Computed values

With hybrid DFT (HSE06), we obtain for Y4Ra3O9 [R32, No. 155] a theoretical band gap of 4.4 eV. Calculations on Rb4KCuSb2 [R-3m] with hybrid DFT (HSE06) yield a theoretical band gap of 1.3 eV. With DFT (r2SCAN), we obtain for Al2MgSr2 [Immm, No. 71] a theoretical band gap of 0.0 eV. With hybrid DFT (HSE06), we obtain for NpTlH2F8 [P-1, No. 2] a theoretical band gap of 3.3 eV. Calculations on YNi4Au3O12 [Im-3] with hybrid DFT (HSE06) yield a theoretical band gap of 0.0 eV. Calculations on Na2P3 [Fmmm, No. 69] with hybrid DFT (HSE06) yield a theoretical band gap of 0.6 eV. With GW (G₀W₀@r2SCAN), we obtain for V2Ba3O7 [I4/mmm, No. 139] a theoretical band gap of 1.4 eV. Calculations on cubic CsGeBr3 [Pm-3m] with hybrid DFT (HSE06) yield a theoretical band gap of 0.9 eV. Calculations on Sn2Ni2ZrHf [Pm, No. 6] with hybrid DFT (HSE06) yield a theoretical band gap of 0.5 eV. With hybrid DFT (HSE06), we obtain for C5H3N3O5 [Pna2_1, No. 33] a theoretical band gap of 3.2 eV. Calculations on Rb2SnO2 [P212121] with hybrid DFT (HSE06) yield a theoretical band gap of 3.0 eV. Calculations on PdLa2CaO6 [P2_1/c, No. 14] with hybrid DFT (HSE06) yield a theoretical band gap of 3.6 eV. Calculations on WGaBaO5 [C2/c, No. 15] with hybrid DFT (HSE06) yield a theoretical band gap of 1.1 eV. Calculations on MgK3Cl5 [I4/mcm, No. 140] with hybrid DFT (HSE06) yield a theoretical band gap of 5.8 eV. Calculations on Y3O3Te [R-3, No. 148] with hybrid DFT (HSE06) yield a theoretical band gap of 0.4 eV. Calculations on Cs2CrCl5·4H2O [C2/c] with r2SCAN+U yield a theoretical band gap of 3.4 eV. With DFT (r2SCAN), we obtain for Cu4PtPd4 [I4/mmm, No. 139] a theoretical band gap of 0.0 eV. Calculations on InCu2Mg [P6_3/mmc, No. 194] with DFT (r2SCAN) yield a theoretical band gap of 0.0 eV. With hybrid DFT (HSE06), we obtain for ZrPu2K3Se6 [C2/m, No. 12] a theoretical band gap of 0.1 eV. Calculations on RhEuSiN [P4/nmm, No. 129] with hybrid DFT (HSE06) yield a theoretical band gap of 0.0 eV. Calculations on PaTl2SbO6 [Fm-3m, No. 225] with hybrid DFT (HSE06) yield a theoretical band gap of 3.1 eV. Calculations on PtFe2Ti [P4/mmm, No. 123] with hybrid DFT (HSE06) yield a theoretical band gap of 0.0 eV. Calculations on VNb3TlCl11 [Pnma, No. 62] with r2SCAN+U yield a theoretical band gap of 0.6 eV. Calculations on TcTiLi4O6 [C2, No. 5] with hybrid DFT (HSE06) yield a theoretical band gap of 3.1 eV.